Relaxed structures from a DFT study of (CH3)3CNH2 adsorbed on Mo(110) precovered with 5.3 I per nm²

They can include metastable forms and reference structures, such as a clean host or a free molecule. Learned potentials proposed many of the starting structures, and made any amorphous part.

A slab (C4H11I6Mo64N), relaxed in rev-vdW-DF2 with the first 32 atoms held:
86
Lattice="10.9074 0 0 -3.6358 10.2836 0 0 0 25" pbc="T T F"
Mo 0 0 6
Mo 2.727 0 6
Mo 5.454 0 6
Mo 8.181 0 6
Mo -0.909 2.571 6
Mo 1.818 2.571 6
Mo 4.545 2.571 6
Mo 7.272 2.571 6
Mo -1.818 5.142 6
Mo 0.909 5.142 6
Mo 3.636 5.142 6
Mo 6.363 5.142 6
Mo -2.727 7.713 6
Mo 0 7.713 6
Mo 2.727 7.713 6
Mo 5.454 7.713 6
Mo 0.909 1.285 8.226
Mo 3.636 1.285 8.226
Mo 6.363 1.285 8.226
Mo 9.089 1.285 8.226
Mo 0 3.856 8.226
Mo 2.727 3.856 8.226
Mo 5.454 3.856 8.226
Mo 8.181 3.856 8.226
Mo -0.909 6.427 8.226
Mo 1.818 6.427 8.226
Mo 4.545 6.427 8.226
Mo 7.272 6.427 8.226
Mo -1.818 8.998 8.226
Mo 0.909 8.998 8.226
Mo 3.636 8.998 8.226
Mo 6.363 8.998 8.226
Mo 3.63 5.136 10.418
Mo 0.018 7.724 10.419
Mo 8.169 7.695 10.443
Mo -0.916 10.278 10.437
Mo 5.459 0.011 10.482
Mo 8.184 0.005 10.455
Mo 10.889 0.025 10.467
Mo 7.282 2.546 10.469
Mo 1.814 2.571 10.487
Mo 4.543 2.578 10.464
Mo 9.987 2.565 10.46
Mo -1.814 5.136 10.466
Mo 0.912 5.123 10.461
Mo 6.376 5.156 10.458
Mo 2.729 7.712 10.476
Mo 5.453 7.711 10.461
Mo -0.905 6.465 12.542
Mo 6.299 8.989 12.549
Mo 6.452 1.235 12.639
Mo 0.864 1.324 12.584
Mo 8.251 3.825 12.584
Mo 2.723 3.891 12.642
Mo 5.402 3.878 12.591
Mo 1.857 6.438 12.615
Mo 4.585 6.382 12.586
Mo -1.779 8.982 12.575
Mo 0.868 9.021 12.602
Mo 3.637 1.273 12.687
Mo 0.044 3.863 12.712
Mo 7.278 6.428 12.707
Mo 3.58 8.987 12.674
Mo 9.047 1.311 12.824
I 2.054 0.154 14.94
I 5.203 2.337 14.913
I 8.892 5.431 14.873
I 5.771 7.472 14.928
I 1.9 8.085 14.996
H 10.043 0.26 15.078
N 9.555 1.162 15.183
H -0.591 1.857 15.188
I 1.543 4.04 15.2
H 7.093 0.353 15.853
H 7.77 2.938 16.196
C 8.969 1.165 16.583
H 4.523 9.428 16.597
C 7.808 0.183 16.666
C 8.512 2.578 16.921
H 9.365 3.273 16.926
H 6.805 10.014 17.334
H 0.022 1.438 17.519
H 7.285 0.298 17.627
C 10.076 0.744 17.562
H 8.056 2.594 17.922
H 9.687 0.741 18.591

A slab (C4H11I6Mo64N), relaxed in rev-vdW-DF2 with the first 32 atoms held:
86
Lattice="10.9074 0 0 -3.6358 10.2836 0 0 0 25" pbc="T T F"
Mo 0 0 6
Mo 2.727 0 6
Mo 5.454 0 6
Mo 8.181 0 6
Mo -0.909 2.571 6
Mo 1.818 2.571 6
Mo 4.545 2.571 6
Mo 7.272 2.571 6
Mo -1.818 5.142 6
Mo 0.909 5.142 6
Mo 3.636 5.142 6
Mo 6.363 5.142 6
Mo -2.727 7.713 6
Mo 0 7.713 6
Mo 2.727 7.713 6
Mo 5.454 7.713 6
Mo 0.909 1.285 8.226
Mo 3.636 1.285 8.226
Mo 6.363 1.285 8.226
Mo 9.089 1.285 8.226
Mo 0 3.856 8.226
Mo 2.727 3.856 8.226
Mo 5.454 3.856 8.226
Mo 8.181 3.856 8.226
Mo -0.909 6.427 8.226
Mo 1.818 6.427 8.226
Mo 4.545 6.427 8.226
Mo 7.272 6.427 8.226
Mo -1.818 8.998 8.226
Mo 0.909 8.998 8.226
Mo 3.636 8.998 8.226
Mo 6.363 8.998 8.226
Mo 2.743 0.01 10.424
Mo 1.814 2.571 10.444
Mo 2.719 7.707 10.418
Mo 5.463 7.731 10.449
Mo 7.256 10.269 10.45
Mo 8.181 0.002 10.469
Mo 4.551 2.579 10.48
Mo 7.28 2.569 10.451
Mo 9.981 2.597 10.469
Mo 0.906 5.138 10.488
Mo 6.377 5.118 10.47
Mo 9.082 5.131 10.462
Mo 3.639 5.155 10.452
Mo -2.722 7.712 10.46
Mo 0.002 7.692 10.461
Mo 1.818 10.28 10.477
Mo 7.324 6.44 12.539
Mo 0.944 1.266 12.569
Mo 3.594 1.298 12.608
Mo 9.01 1.311 12.597
Mo 5.532 3.8 12.616
Mo -0.068 3.893 12.613
Mo 1.817 6.452 12.635
Mo 4.494 6.452 12.585
Mo -1.819 9.028 12.557
Mo 0.938 9.009 12.618
Mo 3.677 8.953 12.58
Mo 6.299 1.276 12.677
Mo 2.746 3.854 12.68
Mo -0.867 6.438 12.698
Mo 6.378 8.998 12.713
Mo 8.197 3.824 12.826
I 1.224 2.769 14.882
I 4.363 4.947 14.931
I 7.96 7.967 14.915
I 4.844 10.012 14.925
I 4.623 0.374 15.004
H 7.322 4.969 15.078
N 8.125 4.331 15.191
H 8.947 4.953 15.188
I 0.649 6.633 15.184
H 6.988 2.009 15.867
H 9.564 2.269 16.27
H 5.904 3.224 16.567
C 8.021 3.762 16.594
C 6.888 2.749 16.669
H -0.738 3.818 16.922
C 9.341 3.095 16.957
H 6.82 5.449 17.304
H 8.58 5.66 17.531
H 6.915 2.227 17.637
C 7.757 4.928 17.558
H 9.284 2.691 17.979
H 7.667 4.555 18.59

A slab (C4H11I6Mo64N), relaxed in rev-vdW-DF2 with the first 32 atoms held:
86
Lattice="10.9074 0 0 -3.6358 10.2836 0 0 0 25" pbc="T T F"
Mo 0 0 6
Mo 2.727 0 6
Mo 5.454 0 6
Mo 8.181 0 6
Mo -0.909 2.571 6
Mo 1.818 2.571 6
Mo 4.545 2.571 6
Mo 7.272 2.571 6
Mo -1.818 5.142 6
Mo 0.909 5.142 6
Mo 3.636 5.142 6
Mo 6.363 5.142 6
Mo -2.727 7.713 6
Mo 0 7.713 6
Mo 2.727 7.713 6
Mo 5.454 7.713 6
Mo 0.909 1.285 8.226
Mo 3.636 1.285 8.226
Mo 6.363 1.285 8.226
Mo 9.089 1.285 8.226
Mo 0 3.856 8.226
Mo 2.727 3.856 8.226
Mo 5.454 3.856 8.226
Mo 8.181 3.856 8.226
Mo -0.909 6.427 8.226
Mo 1.818 6.427 8.226
Mo 4.545 6.427 8.226
Mo 7.272 6.427 8.226
Mo -1.818 8.998 8.226
Mo 0.909 8.998 8.226
Mo 3.636 8.998 8.226
Mo 6.363 8.998 8.226
Mo -0.001 0.002 10.413
Mo 7.26 2.545 10.432
Mo 4.547 2.562 10.447
Mo 6.367 5.17 10.44
Mo -0.928 10.266 10.438
Mo 5.464 -0.001 10.477
Mo 8.174 0.005 10.475
Mo -0.887 2.577 10.453
Mo 1.808 2.583 10.474
Mo -1.809 5.137 10.45
Mo 0.92 5.146 10.472
Mo 3.602 5.152 10.474
Mo 0.033 7.714 10.475
Mo 2.729 7.71 10.458
Mo 5.452 7.711 10.477
Mo 8.168 7.701 10.455
Mo 8.166 3.842 12.538
Mo 5.466 3.876 12.542
Mo -0.894 6.384 12.525
Mo 9.083 1.249 12.579
Mo 0.917 1.279 12.626
Mo 3.64 1.276 12.552
Mo 2.691 3.879 12.622
Mo 4.516 6.495 12.631
Mo 0.948 8.946 12.646
Mo 6.424 8.959 12.591
Mo -1.864 9.062 12.61
Mo 3.58 9.078 12.648
Mo 6.328 1.327 12.725
Mo -0.011 3.827 12.704
Mo 7.307 6.395 12.702
Mo 1.878 6.413 12.825
I 4.621 2.622 14.871
I 8.895 5.173 14.898
I 5.938 7.444 14.944
I 7.811 0.556 15.005
H 1.06 5.284 15.132
N 1.422 6.249 15.146
I -0.58 9.264 15.077
I 0.677 2.432 15.164
H 0.582 6.848 15.152
H 3.225 8.098 15.723
H 3.901 5.481 15.792
C 2.082 6.434 16.496
H 2.777 4.383 16.633
C 3.194 5.402 16.628
C 2.622 7.853 16.606
H 1.812 8.592 16.673
H 0.615 5.166 17.511
H 0.187 6.902 17.484
H 3.251 7.952 17.504
H 3.744 5.551 17.57
C 1.02 6.188 17.579
H 1.463 6.311 18.578
